First-principles data

isolated neutral Ne–Os diatomic system, μ < 0 if Os is δ−, lowest-energy electronic solution found by scalar-relativistic r2SCAN -> electric dipole moment μ(r = 1.2 Å) -3.16 D, electric dipole moment μ(r = 1.3 Å) -2.65 D, electric dipole moment μ(r = 1.4 Å) -2.29 D, electric dipole moment μ(r = 1.5 Å) -2.23 D, electric dipole moment μ(r = 1.6 Å) -2.06 D, electric dipole moment μ(r = 1.8 Å) -2.87 D
isolated Cl adatom on clean, distorted cubic TaN(100) by r2SCAN+rVV10 (remark: not checked against measurements; the program warned about an electronic state; the slab's magnetism may be an artefact; a soft, vacancy-free slab, unlike the real crystal) -> adatom binding energy relative to the free atom (negative = bound) -4.562 eV